We ran HSE06 on Ga₃In₃AsN₅ (Pm, #6) and found that its m_e* is 0.11 m₀.

We ran TASK on hawleyite (CdS) and found that its m_e* is 0.21 m₀. In experiments on CdS (phase not stated), the electron mass is 0.21 m_e (weighted average over directions).

We ran LDA on NaNCO (R3m, #160) (-1.2% biaxial strain in the (0001) plane) and found that its m_e* is 0.60 m₀.

When HfO2 (P42/nmc) (-1.6% uniaxial strain along [110]) is calculated with GLLB-SC, the m_e* is 0.98 m₀.

When GeSi₁₃ (Cm, #8) (at 1.5 GPa) is calculated with GLLB-SC (remark: doubtful), the m_e* is 0.27 m₀.

We ran HSE06+D3(BJ) on C₆Al₂Cl₁₀N₂S₄ (P1̄, #2) (at 0.5 GPa) (remark: doubtful) and found that its m_e* is 2.09 m₀.

We ran PBEsol on CuSrSF (P4/nmm, #129) and found that its m_e* is 0.32 m₀.

We ran PBEsol on CdMg₇O₈ (R3̄m, #166) (on the lattice of Mg7ZnO8) and found that its m_e* is 0.65 m₀.

When PbMg₂Cl₆ (P3̄1m, #162) is calculated with TM, the m_e* is 0.91 m₀.

When SrBaPBr (R3m, #160) is calculated with r2SCAN, the m_e* is 0.48 m₀.

We ran LDA on AlLuH₆ (R3̄m, #166) (at 2 GPa) and found that its m_e* is 0.26 m₀.

When In₂Se₃S₂ (Cm, #8) is calculated with PBEsol, the m_e* is 0.22 m₀.

We ran GLLB-SC on CdSe (R3̄m, #166) and found that its m_e* is 0.12 m₀. When CdSe (P63mc) is measured, the electron mass is 0.13 m_e (mean value).

When CrNa₃H₆ (C2/m, #12) (-0.5% biaxial strain in the (001) plane) is calculated with PBEsol, the m_e* is 0.86 m₀.

We ran HSE06 on K₂Sb₂SSe₃ (P1, #1) (at 8 GPa) and found that its m_e* is 0.31 m₀.

When ZrGeSi₄N₈ (I4̄, #82) is calculated with BEEF-vdW, the m_e* is 0.46 m₀.

We ran HSE06+D3(BJ) on C6H4FN3 (Fdd2) and found that its m_e* is 3.87 m₀.

We ran HSEsol on CSe2 (Pa-3) (at 1 GPa) and found that its m_e* is 1.39 m₀.

When RuPbO₃ (P2₁/m, #11) (at 6 GPa) is calculated with LDA (remark: doubtful), the m_e* is 0.93 m₀.

We ran r2SCAN on Zn₄HgSeTe₄ (Cm, #8) (at 4.5 GPa) and found that its m_e* is 0.11 m₀.

We ran PBEsol on scheelite-type VYO₄ (I4₁/a, #88) (+2.4% biaxial strain in the (100) plane, other dimensions held) (remark: doubtful) and found that its m_e* is 2.80 m₀.

We ran PBEsol on KLiNb2O6 (Amm2) and found that its m_e* is 0.52 m₀.

When PbInIO₆ (P312, #149) is calculated with TASK, the m_e* is 0.61 m₀.

When Zr5SSe9 (P3m1) is calculated with r2SCAN, the m_e* is 0.52 m₀.

We ran TM on C₁₄H₁₄N₄O₆ (P1̄, #2) (at 3 GPa) (remark: doubtful) and found that its m_e* is 2.94 m₀.

We ran PBEsol on BiLiO₂ (P6₃/mmc, #194) and found that its m_e* is 0.40 m₀.

We ran r2SCAN on Cd₅MgSe₆ (C222, #21) and found that its m_e* is 0.12 m₀.

We ran r2SCAN on vacancy-ordered double perovskite Cs₂TeBr₆ (+1.5% uniaxial strain along [001], other dimensions held) and found that its m_e* is 0.47 m₀.

We ran r2SCAN on MgCaSrPAs (Cmc2₁, #36) and found that its m_e* is 0.36 m₀.

We ran mBEEF on dimorphite (As₄S₃) (+0.5% biaxial strain in the (001) plane) and found that its m_e* is 1.28 m₀.

We ran r2SCAN on Cs₃AsO₄ (Imm2, #44) and found that its m_e* is 0.42 m₀.

We ran TASK on CaSr₂NP (Imma, #74) and found that its m_e* is 0.40 m₀.